formula & case & method & remark & s-orbital spin population in the atom's PAW sphere [electrons] & p-orbital spin population in the atom's PAW sphere [electrons] & d spin density integrated over the atom's PAW sphere [electrons] \\
\hline
a-InGaZnO$_4$ (low density, 5.53 g/cc) & In atom (neighbours O at 2.14, 2.15, 2.18, 2.25 and 2.31 Å; nearest metal Ga at 3.13 Å; 2.06 Å from the defect) at an O vacancy with one H 2.1 Å away (charge 0; as H on metal; the missing O was bonded to 2 In and 1 Zn; the metals nearest to the vacant site are In at 2.1 Å, In at 2.1 Å, Zn at 2.4 Å, Zn at 3.6 Å and Zn at 3.6 Å) & LAK on r²SCAN geometries & a learned potential made the glass; the structure isn't a minimum in HSE06; it may ionize in a larger cell; this form is never the stable one in HSE06 & 0.049 & 0.033 & 0.005 \\
amorphous In-Ga-Zn-O (In:Ga:Zn = 2:3:1) & In atom (neighbours O at 2.09, 2.16 and 2.17 Å; nearest metal Zn at 3.15 Å; 2.15 Å from the defect) with the most spin in its sphere at an O vacancy with one H 3.0 Å away (charge 0; as H on metal; the missing O was bonded to 2 Ga and 1 Zn; the metals nearest to the vacant site are Zn at 2.1 Å, In at 2.1 Å, In at 2.5 Å, Ga at 3.2 Å and Ga at 3.6 Å) & HSE06 on r²SCAN geometries & a learned potential made the glass; this form is never the stable one in HSE06 & 0.214 & 0.083 & -0.001 \\